With HSE06, we obtain for interstitial Si in AlSb [F-43m] a shortest Si–Al bond length, q = 0 of 2.50 Å and a shortest Si–Al bond length, q = -2 of 2.33 Å.
With HSE06, we obtain for Si_F in alpha-AlF₃ a shortest Si–Al bond length, q = 0 of 2.32 Å, an off-center displacement of Si (charge state 0) of 0.86 Å, a shortest Si–Al bond length, q = -1 of 2.33 Å, an off-center displacement of Si (charge state -1) of 1.07 Å, a shortest Si–Al bond length, q = -2 of 2.29 Å and an off-center displacement of Si (charge state -2) of 1.05 Å.
Calculations on Si on N's site in GaAl7N8 [Cm] (an ordered alloy, on the 2a site with 3 Al + 1 Ga neighbours at a mean 1.91 Å) with DD-RSH-CAM (remark: this charge state isn't settled) yield a shortest Si–Al bond length, q = +1 of 2.27 Å, an off-center displacement of Si (charge state +1) of 0.09 Å, a shortest Si–Al bond length, q = 0 of 2.22 Å, an off-center displacement of Si (charge state 0) of 0.10 Å, a shortest Si–Al bond length, q = -1 of 2.20 Å and an off-center displacement of Si (charge state -1) of 0.03 Å.
With r2SCAN, we obtain for Si on O's site in alpha-Al2O3 [R-3c] a shortest Si–Al bond length, q = -2 of 2.09 Å and an off-center displacement of Si (charge state -2) of 0.27 Å.
With DD-RSH-CAM, we obtain for Si_P in B3 AlP a shortest Si–Al bond length, q = +1 of 2.44 Å, an off-center displacement of Si (charge state +1) of 0.09 Å, a shortest Si–Al bond length, q = 0 of 2.40 Å and an off-center displacement of Si (charge state 0) of 0.09 Å.
With HSE06, we obtain for Siᵢ in AlAs a shortest Si–Al bond length, q = +2 of 2.62 Å, a shortest Si–Al bond length, q = 0 of 2.30 Å and a shortest Si–Al bond length, q = -1 of 2.30 Å.